P→Ni substitution (P in place of Ni) at the Σ3 (112)[1-10] symmetric tilt GB in CsCl-structure NiAl, solute coverage of one atom per 0.80 nm² by PBEsol (remark: not checked against measurements) → segregation energy at the most stable site, relative to a substitutional site in bulk NiAl (negative = favorable segregation) -0.76 eV